Computed values

Within rev-vdW-DF2//r2SCAN+rVV10, the reaction Ni* + 2 Cl* + 2 CF3COOH(g) → Ni vacancy + Ni(CF3COO)2(g) + 2 HCl(g) at a top Ni atom (originally bonded to 5 Cl) on NiCl<sub>2</sub>(10-14) surface (1.44 nm^2 surface supercell) (remark: r2SCAN+rVV10 missed its lab check on which materials etch; another spin state is close in energy) is found to have an overall reaction energy per atom removed of 3.43 eV.
Within r2SCAN+rVV10, the reaction Al* + 3 F* + 3 CH4(g) → Al vacancy + Al(CH3)3(g) + 3 HF(g) at a top Al atom (originally bonded to 4 F and 2 O) on amorphous-state AlOF (1.39 nm² cell of a rebuilt version of the surface) (remark: this method missed its lab check on which materials etch; one site of one small amorphous model) is found to have an overall reaction energy per atom removed of 11.56 eV.
The reaction Hf* + 4 Cl* + TMEDA(g) → Hf vacancy + HfCl4(TMEDA)(g) (TMEDA = tetramethylethylenediamine) at a top Hf atom (originally bonded to 4 O and 3 Cl) on chlorinated (-111)-oriented slab of monoclinic HfO<sub>2</sub> with 9.2 × 10¹⁴ chlorine atoms per cm² (1.31 nm^2 surface supercell) was studied in ωB97M-V//r2SCAN+rVV10 (remark: not checked against measurements; includes the strain of a crowded layer; may include a rearrangement of the surface), where its overall reaction energy per atom removed equals -0.26 eV.
The etch reaction CuCl2(s) + pyridine(g) → CuCl2(py)(g) (py = pyridine) of CuCl<sub>2</sub> bulk phase (space group C2/m) was studied in r2SCAN+rVV10, where its overall reaction energy per atom removed equals 0.50 eV.